Computed values

With r2SCAN, we obtain for Si substituting for Co at the Σ11 (113)[1-10] symmetric tilt grain boundary in fluorite CoSi2 (substituting for Co 3.6 Å from the boundary plane, one antisite atom per 0.94 nm²) (remark: not checked against measurements) a segregation energy from a substitutional site in bulk CoSi2 (negative if bound) of 0.14 eV. With r2SCAN, we obtain for S substituting for Co at the coincidence interface of Si-terminated CoSi2(111) with N-terminated WC-type TaN(0001) (most open Co site substituted (one solute per 0.86 nm²), 7:12 commensurate cells, misorientation 10.9°, TaN strains -2.2% and -2.2%) (remark: not checked against measurements; an idealized interface, with no sites tried inside the TaN; a lower structure may exist; the clean interface may be only metastable) a segregation energy from a substitutional site in bulk CoSi2 (negative if bound) of -0.52 eV. With PBEsol, we obtain for Ru substituting for Co at the coincidence interface of Si-terminated CoSi2(111) with β-Si3N4(0001) (one impurity atom per 0.49 nm², near-coincidence match of 4:1 surface cells, in-plane rotation 0°, misfit accommodated by straining Si<sub>3</sub>N<sub>4</sub> -1.2% and -1.2%) (remark: not checked against measurements; an idealized interface, with no sites tried inside the Si3N4) a segregation energy from a substitutional site in bulk CoSi2 (negative if bound) (most stable site) of -0.94 eV.